[PBEsol+SOC] RuCaSrBaO6 [F-43m, no. 216] (remark: not the ground state): calculated band gap = 0.0 eV
[BLYP] NiGaSe2 [Pmm2]: density of states within about 0.4 eV of the Fermi level = 0.663 states/eV per atom
[rev-vdW-DF2] Ga4N2PSb [R3m]: volume = 17 Å³ per atom
[HSE06] strontium lanthanum scandium oxide (SrLaScO4) [I4mm, no. 107]: electron effective mass = 0.61 electron masses
[G0W0+BSE] Ga2BN3 [Imm2, no. 44], under 10 GPa pressure: refractive index at 589 nm with excitons = 2.389
[WC] lanthanum thallium selenide (LaTlSe2) [R-3m, no. 166]: hole mass (harmonic mean over directions) = 0.345 m_e
[TM] indium magnesium oxide (In2Mg2O5) [P-3m1, no. 164] (remark: doubtful: it includes the strain energy of another functional's geometry): formation energy = -2.0 eV per atom
[PET-OMat-S (machine-learned potential)] intermetallic Co4Pd [I4/mmm, no. 139]: elastic constant C44 = 124.7 GPa, Poisson's ratio (Hill average) = 0.268, longitudinal speed of sound in a polycrystal = 5.384 km/s, transverse speed of sound in a polycrystal = 3.030 km/s, elastic Debye temperature = 440.4 K
[AM05] Co2NiIn2 [R3m]: calculated band gap = 0.0 eV
[GW (G0W0 from r2SCAN)] RbCr5S8 [C2/m]: calculated band gap = 1.8 eV
[PBEsol] lead tantalum zirconium oxide (Pb3TaZr2O9) [P-3m1, no. 164]: density of states within about 0.4 eV of the Fermi level = 0.311 states/eV per atom
[HSE06] Ti2Nb2Cu3 [P3m1]: formation energy = 0.0 eV per atom
[MS-B86bl] intermetallic MgRuIrSn [F-43m, no. 216]: formation energy = -0.3 eV per atom
[HSE06+D3] C16H2Br2F10N4 [P-1, no. 2], under 6 GPa pressure: longest distance from C to its first shell of neighbours = 1.535 Å, change in volume = -20.77 %
[PBEsol+DMFT] cesium zinc cobalt hydride (CsZnCoH6) [P312, no. 149]: largest lasting moment of a d shell in the paramagnet = 0.000 μB, largest instantaneous moment of a d shell = 1.188 μB
[PBEsol] intermetallic AgNi6Au [P4/mmm, no. 123]: calculated band gap = 0.0 eV
[PBEsol] CuHg2GaSe4 [C2]: volume = 25 Å³ per atom
[PET-OMat-S (machine-learned potential)] Ga2AuRh2MnTi2 [P-4m2, no. 115], at the lattice parameters of Ti2MnRh2CuGa2: shear modulus (Hill average) = 66.11 GPa, Young's modulus (Hill average) = 180.7 GPa, elastic constant C11 = 340.2 GPa, elastic constant C12 = 124.4 GPa, elastic constant C13 = 206.5 GPa, elastic constant C33 = 273.0 GPa
[PBEsol] lutetium niobium selenide (LuNbSe4) [C2/c, no. 15], (001) plane strained biaxially by +1%, remaining dimensions unchanged: calculated band gap = 0.0 eV
[LAK] intermetallic Ir7Pt [Fmm2, no. 42]: density of states within about 0.2 eV of the Fermi level = 1.187 states/eV per atom
[PBEsol+DMFT] MgPtNiIn [F-43m], at 4 GPa: calculated band gap = 0.0 eV
[PBEsol] Sc2AsSb [R-3m, no. 166]: formation energy = -1.2 eV per atom
[MACE-MPA-0 (machine-learned potential)] SnCdAsSb [Cc, no. 9], under uniaxial strain of +1% in the [001] direction: volume = 33 Å³ per atom
[HSE06] SnHg2SiAs4 [I-42m, no. 121] (remark: doubtful: it includes the strain energy of another functional's geometry): formation energy = 0.0 eV per atom
[PBEsol] SrIn2 [P6/mmm]: elastic constant C33 = 34.15 GPa, elastic constant C44 = 31.36 GPa, Poisson's ratio (Hill average) = 0.230, longitudinal speed of sound in a polycrystal = 3.328 km/s, transverse speed of sound in a polycrystal = 1.971 km/s, elastic Debye temperature = 212.0 K
[PBEsol] KSbTe2 [R3m, no. 160]: elastic constant C13 = 18.35 GPa, elastic constant C33 = 47.48 GPa, elastic constant C44 = 16.12 GPa, Poisson's ratio (Hill average) = 0.274, longitudinal speed of sound in a polycrystal = 3.139 km/s, transverse speed of sound in a polycrystal = 1.751 km/s
[r2SCAN] Sr8SnPbO12 [R-3], -2% uniaxial strain along [11-20]: volume = 16 Å³ per atom
[HSE06] Mo4Zr4SiGe3 [Pm, no. 6]: volume = 17 Å³ per atom
[r2SCAN] vanadium tungsten oxide (V2WO8) [P1, no. 1], Cm site ordering, fraction of unlike pairs = 50%: energy relative to the Cm order with 20% unlike pairs = 32.11 meV/atom
[r2SCAN] LiBi4Sb3O14 [C2/c]: mean distance from the Sb site to its 6 nearest neighbours = 1.992 Å
[OFR2] intermetallic Mn2RuSn [F-43m, no. 216], FM configuration: calculated band gap = 0.0 eV
[PET-OMat-S (machine-learned potential)] InAl4As4Sb [I-4m2] (remark: without LO-TO splitting): highest zone-center phonon = 359 cm⁻¹